First-principles data

FeB-type titanium monosilicide(1 0 0) (space group Pnma), film thickness 9.7 Å | GGA-PBEsol | γ_surf 2.60 J m⁻²
Pt2B(10-10) (space group P63/mmc), film thickness 10.2 Å | GGA-PBE | γ_surf 1.13 J m⁻²
Si3C (space group R3m), (11-20) surface, 6.6 Å film | MEAM (force field) | γ_surf 1.98 J m⁻²
HfSi4C5 (space group I-4), (100) surface, 10.6 Å film | SevenNet-0 (machine-learned potential) | γ_surf 3.36 J m⁻²
TiGaSb (space group Fdd2), (100) surface, 5.3 Å film | GGA-PBEsol | γ_surf 0.92 J m⁻²
Ni2GaAs (space group Pmn21), (100) surface, 3.5 Å film | PET-OMat-S (machine-learned potential) | γ_surf 0.92 J m⁻²
Al2PAs(11-20) (space group R3m), film thickness 4.0 Å | PBE+D3 (remark: doubtful: it includes the strain energy of another functional's geometry) | γ_surf 0.84 J m⁻²
Ga4AlSb5 (space group R3m), (11-20) surface, 4.3 Å film | PBE+D3 (remark: doubtful: it includes the strain energy of another functional's geometry) | γ_surf 0.55 J m⁻²
MgCdZn2O4(0 1 0) (space group Amm2), film thickness 3.9 Å | MACE-MPA-0 (machine-learned potential) | γ_surf 2.16 J m⁻²
Co3Al4(0 1 0) (space group Cm), film thickness 6.8 Å | EAM (force field) | γ_surf 1.49 J m⁻²
MgZnTe2(11-20) (space group P3m1), film thickness 4.5 Å | r2SCAN+rVV10 (remark: doubtful: it includes the strain energy of another functional's geometry) | γ_surf 0.35 J m⁻²
titanium orthosilicate(1 0 0) (space group Cmmm), film thickness 12.6 Å | GGA-PBEsol (remark: doubtful: it includes the strain energy of another functional's geometry) | γ_surf 0.81 J m⁻²
Pt2Mo-type VNi2(0 1 0) (space group Immm), film thickness 7.1 Å | PET-OMat-S (machine-learned potential) | γ_surf 2.81 J m⁻²
IrNiGeSi(0 1 0) (space group Pmc21), film thickness 5.9 Å | r²SCAN (remark: doubtful: it includes the strain energy of another functional's geometry) | γ_surf 2.62 J m⁻²
Zn2SeTe (space group P3m1), (11-20) surface, 6.3 Å film | PBEsol+D3(BJ) (remark: doubtful: it includes the strain energy of another functional's geometry) | γ_surf 0.55 J m⁻²
MnP-type platinum monogermanide(1 0 0) (space group Pnma), film thickness 8.6 Å | MACE-MPA-0 (machine-learned potential) | γ_surf 1.23 J m⁻²
Zr4CN3 (space group C2/m), (010) surface, 6.4 Å film | GGA-PBE (remark: doubtful: it includes the strain energy of another functional's geometry) | γ_surf 2.62 J m⁻²
cuprite red copper oxide(1 1 1), film thickness 7.5 Å | GGA-PBE | γ_surf 0.76 J m⁻²
LiNbS3(11-20) (space group R-3), film thickness 6.1 Å | GGA-PBEsol | γ_surf 0.37 J m⁻²
thenardite (disodium sulfate) (space group Fddd), (0 0 1) surface, film thickness 12.5 Å | GGA-PBE | γ_surf 0.29 J m⁻²
CuIn2PS2(1 0 0) (space group I-4m2), film thickness 6.0 Å | GGA-PBEsol | γ_surf 0.65 J m⁻²
lautite (CuAsS), (0 1 0) surface, film thickness 3.8 Å | RPBE | γ_surf 0.26 J m⁻²
tetragonal tungsten silicide(0 0 1), film thickness 7.9 Å | MACE-MPA-0 (machine-learned potential) | γ_surf 2.30 J m⁻²
HfTiNbN3 (space group Imm2), (010) surface, 4.4 Å film | GGA-PBEsol | γ_surf 1.58 J m⁻²
TaW5(1 0 0) (space group P2/m), film thickness 10.9 Å | optB88-vdW (remark: doubtful: it includes the strain energy of another functional's geometry) | γ_surf 3.91 J m⁻²
TaRu (space group R-3m), (11-20) surface, 4.4 Å film | LDA (remark: doubtful: it includes the strain energy of another functional's geometry) | γ_surf 2.80 J m⁻²
BeZnSe2(11-20) (space group P3m1), film thickness 5.8 Å | GGA-PBE | γ_surf 0.29 J m⁻²
Al5As2Sb3(1 0 0) (space group I-4m2), film thickness 4.2 Å | MACE-MPA-0 (machine-learned potential) | γ_surf 0.47 J m⁻²
germanium(II) sulfide(11-20) (space group R3m), film thickness 3.8 Å | RPBE (remark: doubtful: it includes the strain energy of another functional's geometry) | γ_surf -0.09 J m⁻²
orthorhombic nickel monogermanide(0 1 0), film thickness 5.2 Å | MACE-MPA-0 (machine-learned potential) | γ_surf 1.37 J m⁻²
ReFe3(10-11) (space group P63/mmc), film thickness 8.8 Å | PET-OMat-S (machine-learned potential) | γ_surf 3.16 J m⁻²
ZrHfO4(0 0 1) (space group P2/c), film thickness 5.3 Å | GGA-PBEsol | γ_surf 1.28 J m⁻²